Simulation summary

PET-OMat-S (machine-learned potential) gives TiVRuSi2 (Pmc21) (remark: doubtful: the cell and its end members may not have kept one structure) an energy of mixing from Ti2RuSi2 and V2RuSi2 in the P4/mbm structure of -0.576 meV/atom.